DFT results

We ran transition-state theory on r2SCAN+rVV10 (no better than guessing on published processes) on the initial uptake of (cyclopentadienyl)trimethoxohafnium after the inhibitor (dimethylamino)trimethylsilane (100 Pa; a full layer wherever it stays) on bare Cu(111) as against amorphous SiO2 with 4.1 × 10¹⁴ OH/cm² (precursor gas at 10 Pa) (remark: this method missed its lab check on sticking probabilities; first steps on ideal surfaces, not a film's selectivity; one patch of a glass that a learned potential made; the limits are for a further step that takes 1 s or no time; the slab has a lower form; this approach missed its lab check on selectivity; uptake on SiO2 is rough) and found that its lower limit of the common logarithm of the Cu(111)-to-SiO2 uptake-rate ratio at 150 °C is 16.9, its lower limit of the common logarithm of the Cu(111)-to-SiO2 uptake-rate ratio at 250 °C is 12.1, its upper limit of log10 of the uptake rate on Cu(111) over that on SiO2 at 150 °C is 18.5 and its upper limit of log10 of the uptake rate on Cu(111) over that on SiO2 at 250 °C is 15.9.